Computed values

adlayer of Cp on Al/Cu-terminated θ-CuAl2(101), slab area 1.88 × 10⁻¹⁴ cm² per cell
functional: rev-vdW-DF2
remark: not checked against measurements; the surface itself rearranges
mean formation energy per adsorbate (3.7 per nm², against CH4(g) and H2(g)): 5.49 eV

Al/Cu-terminated η2-CuAl(001) slab (axes b < c < a) with adsorbed CH3C, slab area 1.23 × 10⁻¹⁴ cm² per cell
functional: rev-vdW-DF2
remark: not checked against measurements; the surface itself rearranges
mean formation energy per adsorbate (4.9 per nm², against CH4(g) and H2(g)): 2.21 eV
mean formation energy per adsorbate (5.7 per nm², against CH4(g) and H2(g)): 2.29 eV
mean formation energy per adsorbate (8.1 per nm², against CH4(g) and H2(g)): 2.49 eV
mean formation energy per adsorbate (8.9 per nm², against CH4(g) and H2(g)): 2.65 eV

an adlayer of atomic Cl on Al-terminated NiAl(100), 1.0 nm² cell
functional: r²SCAN+rVV10//rev-vdW-DF2
remark: not checked against measurements
mean formation energy per adsorbate (1.0 per nm², against Cl2(g)): -3.14 eV
mean formation energy per adsorbate (3.0 per nm², against Cl2(g)): -3.13 eV
mean formation energy per adsorbate (5.0 per nm², against Cl2(g)): -3.09 eV
mean formation energy per adsorbate (7.0 per nm², against Cl2(g)): -3.05 eV
mean formation energy per adsorbate (8.0 per nm², against Cl2(g)): -3.01 eV
mean formation energy per adsorbate (9.0 per nm², against Cl2(g)): -2.97 eV

adlayer of IrCp on Ir(100), slab area 1.86 × 10⁻¹⁴ cm² per cell
functional: rev-vdW-DF2
remark: not checked against measurements
mean formation energy per adsorbate (3.8 per nm², against Ir(s), CH4(g) and H2(g)): 4.56 eV
mean formation energy per adsorbate (4.3 per nm², against Ir(s), CH4(g) and H2(g)): 4.83 eV
mean formation energy per adsorbate (4.8 per nm², against Ir(s), CH4(g) and H2(g)): 5.07 eV